DFT results

Task: estimate the Boltzmann equation in r2SCAN result for α-LiAlH4 (P21/c).
Answer: r2SCAN average phonon linewidth-to-frequency ratio at 300 K 11.3 %

Q: What does Boltzmann equation in r2SCAN give for SnHgAg2TeSe3 (No. 1) (temperature: 300)?
A: The r2SCAN average phonon linewidth-to-frequency ratio at 300 K is 9.4 %.

Task: estimate the Boltzmann equation in r2SCAN result for AuSbF6 (R-3) (temperature: 300).
Answer: r2SCAN average phonon linewidth-to-frequency ratio at 300 K 47.7 %

Q: What does Boltzmann equation in r2SCAN give for Li2Ga7 (Cm)?
A: The r2SCAN average phonon linewidth-to-frequency ratio at 300 K is 10.2 %.

Q: What does Boltzmann equation in r2SCAN+rVV10 give for Ag2CO3 (No. 11) (remark: relaxed again to an a axis 10% shorter than its try's)?
A: The r2SCAN average phonon linewidth-to-frequency ratio at 300 K is 9.1 %.

Q: What does Boltzmann equation in r2SCAN give for CsCuSe2 (P21/c) (temperature: 300)?
A: The r2SCAN average phonon linewidth-to-frequency ratio at 300 K is 5.0 %.

Q: What does Boltzmann equation in r2SCAN give for the Co-Zn-Ga compound CoZnGa2 (No. 136) (temperature: 300)?
A: The r2SCAN average phonon linewidth-to-frequency ratio at 300 K is 2.8 % and the off-diagonal fraction κOD/κL at 300 K (BTE, r2SCAN) is 11.72 %.

Q: What does Boltzmann equation in r2SCAN give for NaGaTe2 (I4/mcm)?
A: The r2SCAN average phonon linewidth-to-frequency ratio at 300 K is 10.0 %.